Simulation summary

Crystal, Symmetry, Method, Elastic constant C33 [GPa], Elastic constant C44 [GPa], Polycrystalline Poisson's ratio ν (Hill average), Polycrystalline longitudinal elastic wave velocity vl [km s⁻¹], Polycrystalline shear wave velocity [km s⁻¹], Debye temperature from elastic constants [K]
AgAlSe2, P42/m, r2SCAN meta-GGA, 48.27, 2.58, 0.282, 2.100, 1.157, 123.7